Simulation summary

crystal, space group, system, functional, remark, "Δρ⊥/ρ0 (orbital, averaged over three axes, Bλ = 100 T·nm) [%]", "Δρ⊥/ρ0 (orbital, averaged over three axes, Bλ = 1000 T·nm) [%]", three-axis-averaged longitudinal orbital magnetoresistance at Bλ = 100 T·nm [%], three-axis-averaged longitudinal orbital magnetoresistance at Bλ = 1000 T·nm [%]
SrZn2, "Imma, #74", "r2SCAN structure, axes a < c < b", PBEsol + Boltzmann transport with a constant mean free path, not checked against measurements, 3.2, 75, 1.9, 25
Lu3Ru, "Pnma, #62", "r2SCAN structure, axes c < a < b", r²SCAN+SOC + Boltzmann transport with a constant mean free path, not checked against measurements, 5.0, 120, 2.0, 37
A15 Mo3Al, Pm-3n, r2SCAN structure, LAK + Boltzmann transport with a constant mean free path, not checked against measurements, 1.7, 34, 0.47, 3.7
BaPd4B, "Pnma, #62", "r2SCAN structure, axes b < a < c", r²SCAN + Boltzmann transport with a constant mean free path, not checked against measurements, 4.4, 110, 2.4, 39
Sr3In4Pb, "Cmcm, #63", "r2SCAN structure, axes a < b < c", PBEsol + Boltzmann transport with a constant mean free path, not checked against measurements, 4.1, 110, 1.2, 12
BaPd5, "P6/mmm, #191", r2SCAN structure, HSE06 + Boltzmann transport with a constant mean free path, not checked against measurements, 2.1, 45, 1.1, 16
SrCu2Sn2, C2/m, "r2SCAN structure, axes b < c < a", r²SCAN+SOC + Boltzmann transport with a constant mean free path, not checked against measurements, 1.1, 35, 0.44, 14
V3Ga2N, "P4132, #213", r2SCAN structure, PBEsol + Boltzmann transport with a constant mean free path, "not checked against measurements; a lower, magnetic state may exist", 4.8, 110, 1.8, 23
La2TeI2, "R-3m, #166", r2SCAN structure, r²SCAN+SOC + Boltzmann transport with a constant mean free path, "not checked against measurements; without dispersion, so weakly bound layers or chains may lie too far apart", 2.5, 90, 3.7, 89
alpha-ThSi2-type LaGe2, -, r2SCAN structure, r²SCAN+SOC + Boltzmann transport with a constant mean free path, not checked against measurements, 3.1, 83, 1.7, 28
Ca5Pb3, "P63/mcm, #193", r2SCAN structure, PBEsol + Boltzmann transport with a constant mean free path, not checked against measurements, 3.1, 65, 1.3, 16
Zr5RuSb3, "P63/mcm, #193", r2SCAN structure, r²SCAN+SOC + Boltzmann transport with a constant mean free path, not checked against measurements, 6.1, 120, 3.5, 40
MgAuGa, P-62m, r2SCAN structure, r²SCAN + Boltzmann transport with a constant mean free path, not checked against measurements, 2.4, 52, 1.2, 17
ScRe2, P63/mmc, r2SCAN structure, PBEsol + Boltzmann transport with a constant mean free path, not checked against measurements, 1.9, 47, 0.69, 11
SrAu2In2, Pnma, "r2SCAN structure, axes b < a < c", LAK + Boltzmann transport with a constant mean free path, not checked against measurements, 5.6, 110, 2.6, 34
PtTl2, I4/mcm, r2SCAN structure, LAK + Boltzmann transport with a constant mean free path, not checked against measurements, 3.0, 80, 1.6, 24